{"compound": "pristine Cu(111) against a methylated amorphous SiO2 model of SiOCH bearing 2.8 Si-CH3 and 1.4 OH groups per nm²", "system": "initial uptake of pentakis(dimethylamido)tantalum after the inhibitor acetylacetone (enol) (100 Pa; a full layer wherever it stays), precursor at 10 Pa", "method": "transition-state theory on r2SCAN+rVV10 (no better than guessing on published processes)", "remark": "this method missed its lab check on sticking probabilities; first steps on ideal surfaces, not a film's selectivity; one patch of a glass that a learned potential made; the slab may have a lower form; this approach missed its lab check on selectivity; uptake on Cu(111) may be too high", "log10 of the uptake rate on Cu(111) over that on SiOCH (150 °C)": -15.0, "log10 of the uptake rate on Cu(111) over that on SiOCH (250 °C)": -13.2, "log10 of the uptake rate on Cu(111) over that on SiOCH (350 °C)": -11.9}